Computed values

Within r2SCAN+rVV10 with HSE06 band edges, As on the S site in wurtzite CdS (space group P6₃mc, hexagonal) (in the growth that favours it most, with chemical potentials relative to the elements of -0.1 eV for As and -1.38 eV for S) (remark: an unsure finite-size correction; not checked against measurements) is found to have a formation energy with Fermi level at valence band top (charge +5) of 0.31 eV.

Within r2SCAN with HSE06 band edges, Pd on the Al site in α-Al₂O₃ (in the growth that favours it most, with chemical potentials relative to the elements of -0.09 eV for Pd and -6.62 eV for Al) (remark: an unsure finite-size correction; not checked against measurements) is found to have a formation energy with Fermi level at valence band top (charge -3) of 18.68 eV.

Nb on the Mo site in molybdenite (MoS₂) (space group P6₃/mmc, hexagonal) (in the growth that favours it most, with chemical potentials relative to the elements of -3.17 eV for Nb and -2.47 eV for Mo) was studied in r2SCAN+rVV10 with HSE06 band edges (remark: not checked against measurements), where its formation energy with Fermi level at valence band top (charge -1) equals 0.25 eV and its formation energy with Fermi level in mid gap equals -0.49 eV.

Within r2SCAN with HSE06 band edges, C on O's site in beta-Ga2O3 (space group C2/m) (on the 4i site with 3 Ga neighbours at a mean 1.87 Å, in the growth that favours it most, with chemical potentials relative to the elements of 0 eV for C and -3.37 eV for O) (remark: an unsure finite-size correction; not checked against measurements) is found to have a formation energy with Fermi level at valence band top (charge +4) of -3.82 eV.

As on the Sb site in cubic AlSb (in the growth that favours it most, with chemical potentials relative to the elements of -0.74 eV for As and 0 eV for Sb) was studied in r2SCAN+rVV10 with HSE06 band edges (remark: not checked against measurements), where its formation energy with Fermi level at valence band top (charge 0) equals 0.21 eV and its formation energy with Fermi level in mid gap equals 0.21 eV.

Within r2SCAN with HSE06 band edges + a polaron self-interaction correction, K on the Hf site in monoclinic HfO₂ (in the growth that favours it most, with chemical potentials relative to the elements of -2.19 eV for K and -9.21 eV for Hf) (remark: not checked against measurements) is found to have a formation energy with Fermi level at valence band top (charge -2) of 8.63 eV.

In on the Mg site in B1 MgO (in the growth that favours it most, with chemical potentials relative to the elements of -0.02 eV for In and -2.87 eV for Mg) was studied in r2SCAN with HSE06 band edges (remark: not checked against measurements), where its formation energy with Fermi level at valence band top (charge +1) equals -2.53 eV, its formation energy with Fermi level at valence band top (charge -1) equals 9.24 eV and its formation energy with Fermi level in mid gap equals 0.74 eV.

Within r2SCAN with HSE06 band edges, Y on the Ba site in tetragonal BaTiO₃ (in the growth that favours it most, with chemical potentials relative to the elements of -2.44 eV for Y and -1.67 eV for Ba) (remark: the perfect host is probably unstable at 0 K; not checked against measurements) is found to have a formation energy with Fermi level at valence band top (charge +1) of -2.86 eV and a formation energy with Fermi level in mid gap of -1.21 eV.

B on the Si site in 4H-SiC (on the 2b site with 4 C neighbours at a mean 1.89 Å, in the growth that favours it most, with chemical potentials relative to the elements of -0.16 eV for B and -0.59 eV for Si) was studied in r2SCAN with HSE06 band edges (remark: not checked against measurements), where its formation energy with Fermi level at valence band top (charge -1) equals 2.94 eV and its formation energy with Fermi level in mid gap equals 1.37 eV.

Within r2SCAN+rVV10 with HSE06 band edges, an Al interstitial in γ-InSe (space group R3m, rhombohedral) (in the growth that favours it most, with chemical potentials relative to the elements of -0.72 eV for Al) (remark: a lower state may be missing; an unsure finite-size correction; not checked against measurements) is found to have a formation energy with Fermi level at valence band top (charge +3) of 0.81 eV.

As on the Ga site in zinc-blende GaP (in the growth that favours it most, with chemical potentials relative to the elements of 0 eV for As and -1.05 eV for Ga) was studied in r2SCAN with HSE06 band edges (remark: not checked against measurements), where its formation energy with Fermi level at valence band top (charge +2) equals 0.16 eV, its formation energy with Fermi level at valence band top (charge +1) equals 0.74 eV, its formation energy with Fermi level at valence band top (charge 0) equals 1.84 eV, its formation energy with Fermi level at valence band top (charge -1) equals 3.95 eV, its formation energy with Fermi level at valence band top (charge -2) equals 6.28 eV and its formation energy with Fermi level in mid gap equals 1.84 eV.

Ti on the Ge site in alpha-GeTe (space group R3m, rhombohedral) (in the growth that favours it most, with chemical potentials relative to the elements of -2.34 eV for Ti and 0 eV for Ge) was studied in r2SCAN+rVV10 with HSE06 band edges (remark: the defect may not keep this charge in a larger cell; not checked against measurements), where its formation energy with Fermi level at valence band top (charge -1) equals 2.33 eV, its formation energy with Fermi level at valence band top (charge -3) equals 4.05 eV and its formation energy with Fermi level at valence band top (charge -4) equals 4.95 eV.

Within r2SCAN+rVV10 with HSE06 band edges, a H interstitial in Te-I (in the growth that favours it most, with chemical potentials relative to the elements of -0.71 eV for H) (remark: an unsure finite-size correction; not checked against measurements) is found to have a formation energy with Fermi level at valence band top (charge +1) of 1.29 eV, a formation energy with Fermi level at valence band top (charge 0) of 1.83 eV, a formation energy with Fermi level at valence band top (charge -1) of 2.36 eV and a formation energy with Fermi level in mid gap of 1.60 eV.

Within HSE06, a Ta interstitial in B-Nb₂O₅ (with the pure elements as reservoirs) (remark: not converged with the cell's size; a lower state may be missing; the guest may have taken a host atom's site; a hybrid suits this metal reservoir poorly; not checked against measurements) is found to have a formation energy with Fermi level at valence band top (charge +1) of -4.52 eV.

N on the Se site in zinc-blende ZnSe (in the growth that favours it most, with chemical potentials relative to the elements of -1.03 eV for N and -1.7 eV for Se) was studied in r2SCAN with HSE06 band edges (remark: not checked against measurements), where its formation energy with Fermi level at valence band top (charge +1) equals 3.63 eV, its formation energy with Fermi level at valence band top (charge -1) equals 2.99 eV and its formation energy with Fermi level in mid gap equals 1.78 eV.

Within r2SCAN with HSE06 band edges, Ti on the Y site in YAG (Y₃Al₅O₁₂) (in the growth that favours it most, with chemical potentials relative to the elements of -1.02 eV for Ti and -3.17 eV for Y) (remark: not checked against measurements) is found to have a formation energy with Fermi level at valence band top (charge +1) of -2.43 eV, a formation energy with Fermi level at valence band top (charge 0) of 0.87 eV, a formation energy with Fermi level at valence band top (charge -1) of 5.88 eV and a formation energy with Fermi level in mid gap of 0.70 eV.